formula & case & theory & remark & F 1s BE (vs. E_vac of the adsorbate-free surface, one-point calibration to experiment) [eV] \\
\hline
amorphous HfO2 with 6.7 F per nm² & surface F atom (bonded to 2 Hf, and to Ti of the adsorbate; 1.7 Å below the adsorbate-free surface's top heavy atom) beside intact adsorbed TiCl4, coverage 0.84 per nm² & PBEsol ΔSCF on r2SCAN+rVV10 geometries & its lab check passed, but had no case like this; one small patch, and a learned potential made the glass; the surface is metastable, as it has a lower form; a bond of the surface opens & 690.85 \\